Computed values

r2SCAN gives Zn2CuAl3 (space group P-3m1) a ΔEf of 0.1 eV/atom.